Formula; Symmetry; Case; Method; Result; experiment
CuLa3GeSe7; P63; lattice parameters and atomic positions from r2SCAN+rVV10; B3LYP; computed E_gap 2.5 eV; band gap = 2.0 eV (hexagonal, approximate value)
nickel monoxide; Fm-3m; -; vdW-DF3-opt2; bulk elastic modulus 208 GPa; bulk modulus = 205 GPa (bunsenite, single crystal, 298 K, adiabatic)
barium manganese tetrafluoride; Cmc21; -; vdW-DF-cx; bulk elastic modulus 54 GPa; -
dirubidium carbonate; P21/c; -; vdW-DF-cx; "a-axis length 5.864 Å; b-axis length 10.055 Å; c-axis length 7.329 Å; interaxial angle β 98.82 degrees"; -